delta′-niobium nitride (P6₃/mmc); SCAN; density of electronic states g(E) within roughly 0.2 eV on either side of the Fermi level 0.187 states/eV per atom; Fermi velocity averaged over the Fermi surface 4.521 10⁵ m/s
Al₂NbNi (P4/mmm); LDA; density of electronic states g(E) within roughly 0.2 eV on either side of the Fermi level 0.542 states/eV per atom; Fermi velocity averaged over the Fermi surface 4.125 10⁵ m/s
ZnAg₃La (Cm); LDA; density of electronic states g(E) within roughly 0.2 eV on either side of the Fermi level 0.497 states/eV per atom
rammelsbergite (nickel diarsenide) (Pnnm); HSE06; density of electronic states g(E) within roughly 0.2 eV on either side of the Fermi level 0.270 states/eV per atom
Ca2LaAlN (P4/mmm); rev-vdW-DF2; density of electronic states g(E) within roughly 0.2 eV on either side of the Fermi level 1.038 states/eV per atom
Ba2CuO3 (Immm), +0.5% uniaxial strain along [001]; PBEsol; density of electronic states g(E) within roughly 0.2 eV on either side of the Fermi level 0.116 states/eV per atom; energy relative to the unstrained structure 0.167 meV/atom; σ (uniaxial, tension positive) 0.640 GPa
NiCo₅ (P4/mmm); HSE06; density of electronic states g(E) within roughly 0.2 eV on either side of the Fermi level 0.416 states/eV per atom; degree of spin polarisation around EF -42.03 %; maximum atom-resolved spin moment 2.023 μB
TiMoPtAl (Pmmm); vdW-DF3-opt1; density of electronic states g(E) within roughly 0.2 eV on either side of the Fermi level 0.851 states/eV per atom; Fermi velocity averaged over the Fermi surface 3.134 10⁵ m/s
PtNb₂ (I4/mcm); r2SCAN+SOC; density of electronic states g(E) within roughly 0.2 eV on either side of the Fermi level 0.837 states/eV per atom
MoTi₂ (C2/m); TASK; density of electronic states g(E) within roughly 0.2 eV on either side of the Fermi level 1.228 states/eV per atom; Fermi velocity averaged over the Fermi surface 3.063 10⁵ m/s
Ti (titanium) (P6/mmm), under uniaxial strain of +1.2% in the [11̄00] direction; vdW-DF-cx (remark: doubtful: the average over energy may be far from the value at the Fermi level itself, and can even change the other way); density of electronic states g(E) within roughly 0.2 eV on either side of the Fermi level 1.016 states/eV per atom
BiY₂Te (R3̄m); rVV10+U; density of electronic states g(E) within roughly 0.2 eV on either side of the Fermi level 0.466 states/eV per atom; Fermi velocity averaged over the Fermi surface 5.852 10⁵ m/s
InSc₃O (Pmmm); MS2; density of electronic states g(E) within roughly 0.2 eV on either side of the Fermi level 0.547 states/eV per atom
AlPt₃ (Fm3̄m); PBEsol; density of electronic states g(E) within roughly 0.2 eV on either side of the Fermi level 0.576 states/eV per atom; Fermi velocity averaged over the Fermi surface 4.246 10⁵ m/s
In₂AlCo₄Ge (Pmmm), (001)-plane biaxial strain: +1.5%; PBEsol; density of electronic states g(E) within roughly 0.2 eV on either side of the Fermi level 0.520 states/eV per atom; degree of spin polarisation around EF 29.53 %; maximum atom-resolved spin moment 0.629 μB; energy relative to the unstrained structure 5.183 meV/atom; ⟨σ∥⟩ (tension positive) 4.087 GPa
WAs₂ (tungsten diarsenide) (C2/m), +3% [010] uniaxial strain, lateral dimensions fixed; MS2; density of electronic states g(E) within roughly 0.2 eV on either side of the Fermi level 0.420 states/eV per atom